Q: What does AM05 give for indium antimonide-IV (Cmcm, orthorhombic) (under uniaxial strain of +2.4% in the [001] direction) (remark: doubtful)?
A: The E_strain is 3.200 meV per atom.

Q: What does PET-OMat-S (machine-learned potential) give for InGaB2N4 (I-42m, tetragonal) (ε_biax = +1.6% in the (110) plane)?
A: The E_strain is 7.394 meV per atom and the mean biaxial stress (tension positive) is 7.711 GPa.

Q: What does r2SCAN+SOC give for PbCdSn2Se4 (P2/m, monoclinic) (under uniaxial strain of +1.5% in the [100] direction)?
A: The E_strain is 0.993 meV per atom and the σ_uniaxial (tensile > 0) is 0.795 GPa.

Task: estimate the MACE-MPA-0 (machine-learned potential) result for SrCdCu4O6 (Pmm2, orthorhombic) (ε_biax = +3.6% in the (001) plane).
Answer: E_strain 21.23 meV per atom and mean biaxial stress (tension positive) 7.499 GPa